{"compound": "Sc₂YN₃", "space_group": "I4/mmm, #139", "system": "ε_biax = +1.6% in the (001) plane", "method": "PBEsol", "lowest zone-centre optic mode frequency (negative when imaginary) [cm⁻¹]": 121.7}
{"compound": "ordered W₀.₅Mo₀.₅Se₂", "space_group": "P6̄m2, #187", "system": "(0001) plane strained biaxially by +2.4%, remaining dimensions unchanged", "method": "PET-OMAD-S+D3(BJ) (machine-learned potential)", "lowest zone-centre optic mode frequency (negative when imaginary) [cm⁻¹]": 28.41}
{"compound": "Cu2GaAlO4", "space_group": "P2/m", "method": "SevenNet-0 (machine-learned potential)", "lowest zone-centre optic mode frequency (negative when imaginary) [cm⁻¹]": 54.84}
{"compound": "Mg2STe", "space_group": "P3m1", "method": "PBEsol", "lowest zone-centre optic mode frequency (negative when imaginary) [cm⁻¹]": 59.84}
{"compound": "TaYO₄", "space_group": "Cmmm, #65", "method": "PBEsol", "lowest zone-centre optic mode frequency (negative when imaginary) [cm⁻¹]": -97.69, "mean high-frequency relative permittivity": 4.916, "directionally averaged long-wavelength refractive index": 2.217}
{"compound": "BiIn2GaO6", "space_group": "R3", "method": "MACE-MPA-0 (machine-learned potential)", "lowest zone-centre optic mode frequency (negative when imaginary) [cm⁻¹]": 101.2}
{"compound": "NbTaLi₂O₆", "space_group": "P4/mmm, #123", "method": "LDA", "lowest zone-centre optic mode frequency (negative when imaginary) [cm⁻¹]": -241.1}
{"compound": "AgNaClBr", "space_group": "R3m, #160", "system": "(0001) plane strained biaxially by +3%, remaining dimensions unchanged", "method": "MACE-MPA-0 (machine-learned potential)", "lowest zone-centre optic mode frequency (negative when imaginary) [cm⁻¹]": 13.18}
{"compound": "ordered Sn₀.₂₅Si₀.₇₅", "space_group": "P3m1, #156", "system": "+1.2% uniaxial strain parallel to [11̄00]", "method": "PBEsol", "lowest zone-centre optic mode frequency (negative when imaginary) [cm⁻¹]": 63.94}
{"compound": "HfTaCSn", "space_group": "P3m1, #156", "method": "SevenNet-l3i5 (machine-learned potential)", "lowest zone-centre optic mode frequency (negative when imaginary) [cm⁻¹]": -52.31}
{"compound": "orthorhombic NiLi₂O₂", "method": "PBEsol", "lowest zone-centre optic mode frequency (negative when imaginary) [cm⁻¹]": 262.3}
{"compound": "CsGeI₃", "space_group": "R3m, #160", "system": "ε_biax = +0.5% in the (112̄0) plane", "method": "PBEsol", "lowest zone-centre optic mode frequency (negative when imaginary) [cm⁻¹]": 20.81}
{"compound": "PbSnSe₂", "space_group": "P4/nmm, #129", "method": "LDA", "lowest zone-centre optic mode frequency (negative when imaginary) [cm⁻¹]": 19.59}
{"compound": "NbRb₃O₈", "space_group": "I4̄2m, #121", "system": "lattice parameters set to K₃NbO₈ values", "method": "PBEsol", "lowest zone-centre optic mode frequency (negative when imaginary) [cm⁻¹]": 45.87, "mean high-frequency relative permittivity": 3.030, "directionally averaged long-wavelength refractive index": 1.741, "optical birefringence (extraordinary minus ordinary)": 0.007}
{"compound": "ordered SnS₀.₅Se₀.₅", "space_group": "Pmn2₁, #31", "system": "at p = 2 GPa", "method": "rVV10", "lowest zone-centre optic mode frequency (negative when imaginary) [cm⁻¹]": 33.47}
{"compound": "HP3-SiS₂", "system": "lattice parameters set to GeS₂ values", "method": "SevenNet-l3i5 (machine-learned potential)", "lowest zone-centre optic mode frequency (negative when imaginary) [cm⁻¹]": 92.13}